DFT results

We ran r2SCAN+rVV10 on WTiMo2Te8 in Pmm2 (at 1 GPa) and found that its volume is 25 Å3/atom.

When HfNNb2 in No. 129 (+3% biaxial strain in the (001) plane) is calculated with r2SCAN+SOC, the volume is 16 Å3/atom.

When B2 MnPd in No. 221 (-1% biaxial strain in the (110) plane) is calculated with LDA (remark: not the ground state), the net magnetization is 2.1 Bohr magnetons per atom.

We ran PBEsol on ClK2LiO in No. 123 and found that its electron effective mass m* is 0.44 m_e.